| formula | symmetry | system | functional | remark | result |
|---|---|---|---|---|---|
| RbCrF6 | R-3 | - | DFT (PBEsol) | - | average volume per atom 15.4 A^3/atom |
| CoAl5(10-10) surface | P-3m1 | 7.3 Å thick film | DFT (PBEsol) | doubtful | spin polarization ratio near the Fermi energy -5.82 % |
| V3Se2 | I4/mmm | - | DFT-LDA | - | average DOS within approximately ±0.4 eV of the Fermi level 0.772 states/eV per atom |
| HfCuAl2 | P4/mmm | neutral Cu_Hf defect, 32-atom cell, chemical potentials of the pure elements | r2SCAN meta-GGA | - | defect formation energy 2.14 eV |
| Pt3Bi4Te2 | P31m | - | r2SCAN meta-GGA | - | formation energy -0.32 eV atom⁻¹ |
| Ra2AsI | R-3m | neutral I interstitial, 28-atom cell | TASK | - | total spin moment per cell 1 Bohr magnetons |
| TiTa2W2Mo4(0 0 1) surface | C2/m | 13.4 Å thick film | vdW-DF3-opt2 | - | E_vac − E_F 4.83 eV |
| IrRhZnGa | F-43m | - | PBEsol+SOC | - | average DOS within approximately ±0.4 eV of the Fermi level 0.309 states/eV per atom |